GeSi3 (R3m)
functional: SevenNet-l3i5 (machine-learned potential)
atomic volume: 21.2 Å³ per atom

Zr2TiSe6 (C2/m)
functional: r2SCAN+D3(BJ)
formation energy from the elements: -1.47 eV/atom

TiSiO$_{4}$ (titanium orthosilicate) (Cmmm), (010) surface plane, 9.4 Å slab
functional: PBE
CBM depth below vacuum: 6.67 eV

zincblende Si$_{0.5}$Sn$_{0.5}$, Si$_\text{Sn}^{0}$ center, 32 atoms per supercell
functional: RPBE
computed widest DOS gap near the Fermi level E$_{F}$: 0.587 eV
computed energy gap between occupied and unoccupied states: 0.587 eV